S$_{2}$Sc$_{2}$Te [Immm, No. 71] / r2SCAN / harmonic average of the effective mass of holes over crystal directions 0.292 m₀
RbSSeY [R3m, No. 160] / r2SCAN / harmonic average of the effective mass of holes over crystal directions 0.559 m₀
Cu$_{2}$HfSTe$_{2}$ [C2/m, No. 12] / PBEsol (remark: doubtful: the gap is so narrow that the bands may be inverted) / harmonic average of the effective mass of holes over crystal directions 0.250 m₀
Mg2Cd2ZnS5 [Cm] / HSE06 / harmonic average of the effective mass of holes over crystal directions 0.571 m₀ / Hill shear modulus 21.98 GPa / modulus of elasticity (Hill average) 58.94 GPa / frequency of the highest optical mode at Γ in the computed cell 358.4 1/cm / Poisson's ratio (Hill) 0.341 / longitudinal sound speed in the polycrystalline material 5.044 km/s